Computed values

* InAl4 (I4/mmm), (110) surface, 4.2 Å film: DFT (PBEsol) (remark: doubtful) electronic density of states near the Fermi level (within about 0.2 eV) 0.553 states/eV per atom
* Fe3Mn (P-6m2): PW91 electronic density of states near the Fermi level (within about 0.2 eV) 1.227 states/eV per atom, average electron speed at the Fermi level 3.252 10⁵ m/s
* Si4C (I-4m2): DFT-LDA electronic density of states near the Fermi level (within about 0.2 eV) 0.104 states/eV per atom
* GeSb2Se4 (R-3m), (11-20) surface, 5.8 Å film: r2SCAN meta-GGA (remark: doubtful) electronic density of states near the Fermi level (within about 0.2 eV) 0.448 states/eV per atom